[r²SCAN+rVV10 shifted to the HSE06 gap] AgPd2AuF8 (P-1): direct optical absorption coefficient α at λ = 589 nm = 38 per μm
[r²SCAN+rVV10 shifted to the HSE06 gap] triclinic MnN₂S₂ (P1̄, No. 2): direct optical absorption coefficient α at λ = 589 nm = 22 per μm
[r²SCAN+U shifted to the HSE06 gap] SrV4O10 (Cm): direct optical absorption coefficient α at λ = 589 nm = 16 per μm
[r²SCAN shifted to the HSE06 gap] monoclinic Au₃O₈C₂ (P2₁/c, No. 14): direct optical absorption coefficient α at λ = 589 nm = 30 per μm
[r²SCAN+rVV10 shifted to the HSE06 gap] RbAgPuS3 (Cmcm): direct optical absorption coefficient α at λ = 589 nm = 19 per μm
[r²SCAN shifted to the HSE06 gap] BaAgW2O8 (P-1): direct optical absorption coefficient α at λ = 589 nm = 39 per μm
[r²SCAN+U shifted to the HSE06 gap] SrMn3(AsO4)3 (Imma): direct optical absorption coefficient α at λ = 589 nm = 7.9 per μm
[r²SCAN+rVV10 shifted to the HSE06 gap] Pa2SeBr8 (C2/m): direct optical absorption coefficient α at λ = 589 nm = 8.3 per μm
[r²SCAN+U+rVV10 shifted to the HSE06 gap] tetragonal CrCdCs₂Br₆ (I4/mmm, No. 139): direct optical absorption coefficient α at λ = 589 nm = 4.4 per μm
[r²SCAN shifted to the HSE06 gap] trigonal PtPdSrO₆ (P312, No. 149): direct optical absorption coefficient α at λ = 589 nm = 18 per μm
[r²SCAN+rVV10 shifted to the HSE06 gap] tetragonal AgCs₂Cl₅ (I4mm, No. 107): direct optical absorption coefficient α at λ = 589 nm = 20 per μm
[r²SCAN shifted to the HSE06 gap] monoclinic AgAs₂O₆ (C2/m, No. 12): direct optical absorption coefficient α at λ = 589 nm = 5.0 per μm
[r²SCAN shifted to the HSE06 gap] orthorhombic PuPr₂N₄ (Pbam, No. 55) (remark: 4f levels left out): direct optical absorption coefficient α at λ = 589 nm = 35 per μm
[r²SCAN+rVV10 shifted to the HSE06 gap] orthorhombic PdCs₂Po₂ (Immm, No. 71): direct optical absorption coefficient α at λ = 589 nm = 39 per μm
[r²SCAN+rVV10 shifted to the HSE06 gap] rhombohedral NpKTe₂ (R3̄m, No. 166): direct optical absorption coefficient α at λ = 589 nm = 13 per μm
[r²SCAN shifted to the HSE06 gap] trigonal PaS₂O₈I (P3̄m1, No. 164): direct optical absorption coefficient α at λ = 589 nm = 32 per μm
[r²SCAN+rVV10 shifted to the HSE06 gap] hexagonal Sr₃Ba₃Sb₂P₄ (P6̄2m, No. 189): direct optical absorption coefficient α at λ = 589 nm = 18 per μm, photovoltaic efficiency limit of a 0.5 μm film from direct optical transitions = 14.5 %
[r²SCAN shifted to the HSE06 gap] Ac5Ru2O12 (C2/m): direct optical absorption coefficient α at λ = 589 nm = 1.7 per μm
[r²SCAN shifted to the HSE06 gap] rhombohedral Ir₂K₃O₆ (R3̄, No. 148): direct optical absorption coefficient α at λ = 589 nm = 31 per μm
[r²SCAN+rVV10 shifted to the HSE06 gap] Rb2TiSeS2 (Cmcm): direct optical absorption coefficient α at λ = 589 nm = 2.9 per μm
[r²SCAN+rVV10 shifted to the HSE06 gap] monoclinic Np₂InK₃S₆ (C2/m, No. 12): direct optical absorption coefficient α at λ = 589 nm = 4.7 per μm
[r²SCAN shifted to the HSE06 gap] orthorhombic TcK₂N₃ (Cmcm, No. 63): direct optical absorption coefficient α at λ = 589 nm = 17 per μm
[r²SCAN+U shifted to the HSE06 gap] monoclinic KFeCO₇P (P2₁, No. 4): direct optical absorption coefficient α at λ = 589 nm = 9.9 per μm
[r²SCAN+rVV10 shifted to the HSE06 gap] orthorhombic BaGeSe₃ (Cmce, No. 64): direct optical absorption coefficient α at λ = 589 nm = 6.1 per μm
[r²SCAN+rVV10 shifted to the HSE06 gap] tetragonal AuCsBrCl₂ (I4/mmm, No. 139): direct optical absorption coefficient α at λ = 589 nm = 45 per μm
[r²SCAN shifted to the HSE06 gap] triclinic MoTiAgO₆ (P1, No. 1): direct optical absorption coefficient α at λ = 589 nm = 56 per μm
[r²SCAN+U shifted to the HSE06 gap] monoclinic LiMn₂P₂O₈ (P2₁, No. 4): direct optical absorption coefficient α at λ = 589 nm = 3.5 per μm, photovoltaic efficiency limit of a 0.5 μm film from direct optical transitions = 22.0 %
[r²SCAN+U shifted to the HSE06 gap] trigonal NbMn₂Sr₃O₉ (P3̄m1, No. 164): direct optical absorption coefficient α at λ = 589 nm = 28 per μm
[r²SCAN+rVV10 shifted to the HSE06 gap] Fr2AgCl7 (I4/mmm): direct optical absorption coefficient α at λ = 589 nm = 34 per μm
[r²SCAN+rVV10 shifted to the HSE06 gap] monoclinic NpNaRb₂S₄ (P2/m, No. 10): direct optical absorption coefficient α at λ = 589 nm = 17 per μm
[r²SCAN+U shifted to the HSE06 gap] monoclinic V₂YCaO₆ (Pc, No. 7): direct optical absorption coefficient α at λ = 589 nm = 17 per μm
[r²SCAN+rVV10 shifted to the HSE06 gap] orthorhombic TiK₂TeS₂ (Cmcm, No. 63): direct optical absorption coefficient α at λ = 589 nm = 20 per μm